{"formula": "tetragonal ordered In0.75Ga0.25Sb", "sg": "P-4m2", "xc": "WC", "remark": "doubtful: it includes the strain energy of another functional's geometry", "ΔEf [eV/atom]": -0.1}
{"formula": "trigonal BaMgAu2Zn2", "sg": "P-3m1", "xc": "MACE-MPA-0 (machine-learned potential)", "ΔEf [eV/atom]": -0.5}
{"formula": "trigonal In2AlPAs2", "sg": "P3m1", "xc": "LDA", "remark": "doubtful: it includes the strain energy of another functional's geometry", "ΔEf [eV/atom]": -0.3}
{"formula": "orthorhombic HfTiNiSi3", "sg": "Amm2", "xc": "SCAN", "remark": "doubtful: it includes the strain energy of another functional's geometry", "ΔEf [eV/atom]": -0.5}
{"formula": "orthorhombic ScZr4Cd", "sg": "Cmmm", "xc": "optPBE-vdW", "ΔEf [eV/atom]": -0.1}
{"formula": "tetragonal Ba3CdN2O", "sg": "P4/mmm", "xc": "r²SCAN", "ΔEf [eV/atom]": -1.1}
{"formula": "cubic Er3InO", "sg": "Pm-3m", "xc": "MACE-MPA-0 (machine-learned potential)", "ΔEf [eV/atom]": -1.5}
{"formula": "orthorhombic NiCoAl", "sg": "Cmcm", "xc": "r²SCAN", "ΔEf [eV/atom]": -0.4}
{"formula": "monoclinic BaPb2O3", "sg": "C2/c", "xc": "LDA", "remark": "doubtful: it includes the strain energy of another functional's geometry", "ΔEf [eV/atom]": -1.8}
{"formula": "PtAl4Ga", "sg": "P4/mmm", "xc": "mBEEF", "ΔEf [eV/atom]": -0.6}
{"formula": "tetragonal LiCuAl2Te4", "sg": "I-4", "xc": "LDA", "ΔEf [eV/atom]": -0.5}
{"formula": "Hf3TiCN3", "sg": "I4mm", "xc": "LDA", "remark": "doubtful: it includes the strain energy of another functional's geometry", "ΔEf [eV/atom]": -1.9}
{"formula": "monoclinic NiWS4", "sg": "P2/c", "xc": "LDA", "remark": "doubtful: it includes the strain energy of another functional's geometry", "ΔEf [eV/atom]": -0.5}
{"formula": "cubic RuGaGe", "sg": "F-43m", "xc": "SevenNet-l3i5 (machine-learned potential)", "ΔEf [eV/atom]": -0.2}
{"formula": "orthorhombic Ba2BeAs2", "sg": "Cmc21", "xc": "r²SCAN", "ΔEf [eV/atom]": -1.0}
{"formula": "orthorhombic NaC", "sg": "Immm", "xc": "LDA", "remark": "doubtful: it includes the strain energy of another functional's geometry", "ΔEf [eV/atom]": 0.3, "experiment": "NaC (I41/acd): formation enthalpy 0.0446 eV/atom"}
{"formula": "trigonal Ba2CaS3", "sg": "P-3m1", "xc": "r²SCAN", "ΔEf [eV/atom]": -2.4}
{"formula": "rhombohedral GaAlNP", "sg": "R3m", "xc": "TM", "ΔEf [eV/atom]": -0.4}
{"formula": "trigonal HfZr2SiC4", "sg": "P3m1", "xc": "r²SCAN", "ΔEf [eV/atom]": -0.3}
{"formula": "tetragonal Ru2AlP", "sg": "P4/mmm", "xc": "rev-vdW-DF2", "ΔEf [eV/atom]": -0.5}
{"formula": "rhombohedral ordered Na0.5Li0.5SnBr3", "sg": "R3", "xc": "PET-OMat-S (machine-learned potential)", "ΔEf [eV/atom]": -1.2}
{"formula": "NbTaB2", "sg": "Pmc21", "xc": "r2SCAN+SOC", "ΔEf [eV/atom]": -0.9}
{"formula": "tetragonal NiCo2Al3", "sg": "P4/mmm", "xc": "PBEsol", "ΔEf [eV/atom]": -0.6}
{"formula": "cubic CuGaAl", "sg": "F-43m", "xc": "SevenNet-0 (machine-learned potential)", "ΔEf [eV/atom]": -0.1}
{"formula": "Zr6AlSn", "sg": "P4/mmm", "xc": "optB88-vdW", "ΔEf [eV/atom]": -0.3}
{"formula": "monoclinic ordered LaAlSe0.5S1.5", "sg": "Pm", "xc": "AM05", "ΔEf [eV/atom]": -1.4}
{"formula": "orthorhombic ordered Cs0.25K0.75Cl", "sg": "Cmmm", "xc": "MACE-MPA-0 (machine-learned potential)", "ΔEf [eV/atom]": -2.0}
{"formula": "trigonal Na2NiO2", "sg": "P-3m1", "xc": "r²SCAN", "ΔEf [eV/atom]": -1.1}
{"formula": "AgNi2Au2Sn", "sg": "Imm2", "xc": "HSE06", "ΔEf [eV/atom]": 0.1}
{"formula": "hexagonal IrZnIn2", "sg": "P63/mmc", "xc": "r²SCAN", "ΔEf [eV/atom]": -0.2}
{"formula": "hexagonal V2N", "xc": "HSE06", "ΔEf [eV/atom]": -1.1, "experiment": "formation enthalpy -264.5 kJ/mol (298 K)"}
{"formula": "orthorhombic ordered ZnS0.6Se0.2Te0.2", "sg": "Imm2", "xc": "PET-OMAD-S (machine-learned potential)", "ΔEf [eV/atom]": -0.7}